First-principles data

With DFT (r2SCAN), we obtain for a S-on-O substitution adjacent to a N-on-O substitution in low quartz (SiO$_{2}$) (charge -1, atom: Si with 1 N at 1.61 Å, 2 O at 1.65 to 1.66 Å and 1 S at 2.14 Å, 1.6 Å from the defect) a Si Bader charge q (ground state) of 3.07 e and a Bader charge difference Δq of Si (defective minus pristine crystal) of -0.16 e.
With r2SCAN on r2SCAN+rVV10 geometries, we obtain for a surface Si atom (bonded to 3 Si, and to N of the adsorbate; 0.2 Å below the adsorbate-free surface's top heavy atom) beside intact adsorbed SiMe3(NMe2) on pristine p(2×2)-reconstructed Si(100) with buckled dimers (adsorption density 0.85 nm⁻²) a ground-state q$_{Bader}$(Si) of 0.29 e and a final-state Bader charge of Si, including the core-hole charge of -0.53 e.
Calculations on a surface Si atom (bonded to 3 N, and to C of the adsorbate; 0.2 Å below the adsorbate-free surface's top heavy atom; one of 3 alike) beside reacted GaMe3 (split into Ga (on N) and 3 × CH3 (on Si)) on bare (0001) face of beta-Si$_{3}$N$_{4}$ (adsorption density 0.67 nm⁻²) with r2SCAN on r2SCAN+rVV10 geometries (remark: the surface is metastable, as it has a lower form; other products may be lower) yield a ground-state q$_{Bader}$(Si) of 2.98 e and a final-state Bader charge of Si, including the core-hole charge of 2.58 e.